Simulation summary

Br2 adsorbed on amorphous Al2O3 with 7.2 OH per nm², coverage 0.90 per nm², intact; r2SCAN+rVV10 (remark: one small patch, and a learned potential made the glass; the surface is metastable, as it has a lower form; a bond of the surface opens); distortion energy of the surface on adsorption: 0.24 eV; adsorbate deformation energy: 0.13 eV; interaction energy of the strained adsorbate and surface in the distortion/interaction analysis: -1.38 eV; E_ads,nl (nonlocal dispersion part of the adsorption energy): -0.27 eV; adsorption-induced change in zero-point energy: 0.02 eV; highest harmonic vibrational frequency of the adsorbate: 233 cm-1
HfCp(NMe2)3 adsorbed on α-cristobalite SiO2(101) with 2.4 OSiMe3 and 2.4 OH per nm², adsorbed as the whole molecule, 0.61 per square nanometre; r2SCAN+rVV10 (remark: distant slab atoms move, so it may depend on the cell's size; one of several forms of this termination); distortion energy of the surface on adsorption: 0.07 eV; adsorbate deformation energy: 0.03 eV; interaction energy of the strained adsorbate and surface in the distortion/interaction analysis: -0.86 eV; E_ads,nl (nonlocal dispersion part of the adsorption energy): -0.66 eV